Simulation summary

Task: estimate the HSE result for In2Al2AsSb3 [P3m1].
Answer: computed bandgap 0.4 eV

Q: What does HSE give for a (110) slab of V3PdCu intermetallic [I4mm, #107] (thickness t = 4.2 Å)?
A: The computed bandgap is 0.0 eV.

Task: estimate the r²SCAN+D3(BJ) result for AlGaS2Se [Cm].
Answer: computed bandgap 1.5 eV

Q: What does HSE give for a (110) slab of hafnium nickel germanide HfNiGe [F-43m, #216] (thickness t = 12.3 Å)?
A: The computed bandgap is 0.4 eV.